Computed values

At the DFT-PBEsol level, LaCu2GaGe [P4/nmm] shows a bulk modulus of 104 GPa.
According to HISS, a (010)-oriented Ba3Pd2Cu2 surface [C2/m] (10.9 Å film) has a calculated band gap of 0.00 eV.
At the DFT (r2SCAN) level, TiCu2Ge [P4/mmm] shows an energy of formation of -0.25 eV/atom.
According to r²SCAN+SOC, Bi at the Te position (site 1 of 5) in CdHg7S3Te5 [P1] (1 in 10) has a calculated gap between filled and empty levels of 0.000 eV.
According to PET-MAD-S 1.6 (machine-learned potential), a (001)-oriented CaInF6 surface [Fm-3m] (17.2 Å film) has a surface energy of 0.35 J/m2.
At the hybrid DFT (HSE06) level, Mg5Ag6Cd [C2/m] shows a calculated band gap of 0.00 eV.
At the r²SCAN+SOC level, LaYGaAl [F-43m] shows a density of states within about 0.4 eV of the Fermi level of 0.432 states/eV per atom.
According to DFT-PBEsol, Co4Fe4PdPt3Ni4 [C2/m] has a mean distance from Pd to its 12 nearest neighbours of 2.568 Å and a mean distance from Pt to its 12 nearest neighbours of 2.570 Å.